With the study of doping limits (r2SCAN+rVV10, against HSE06's band edges), we obtain for LiScSeS in P3m1 an n-type doping limit below the conduction band minimum of 0.032 eV and a p-type dopability limit above the valence band edge of 0.28 eV.

With the study of doping limits (r2SCAN+rVV10, against HSE06's band edges), we obtain for CuCd2AlSe4 in I-4 an n-type doping limit below the conduction band minimum of 0.43 eV, a p-type dopability limit above the valence band edge of 0.34 eV and a larger of the n-type and p-type doping limits of 0.43 eV.

With the study of doping limits (r2SCAN+rVV10, against HSE06's band edges), we obtain for Zn2SnGeP4 in I-4 an n-type doping limit below the conduction band minimum of 0.45 eV, a p-type dopability limit above the valence band edge of -0.05 eV and a lower of the n-type and p-type doping limits of -0.05 eV.

With the study of doping limits (r2SCAN+rVV10, against HSE06's band edges), we obtain for Ge3TeSe2 in C2/m an n-type doping limit below the conduction band minimum of 0.32 eV.